Calculated properties

1. Ho₃ScO₆ (#148): hybrid DFT (HSE06) electronic dielectric constant 3.65, frequency of the lowest-lying optic mode at the zone centre 88 cm-1, highest Γ-point phonon frequency including LO–TO splitting 651 cm-1
2. Ca₂V₂O₇ (#2): hybrid DFT (HSE06) electronic dielectric constant 3.51, frequency of the lowest-lying optic mode at the zone centre 70 cm-1, highest Γ-point phonon frequency including LO–TO splitting 1021 cm-1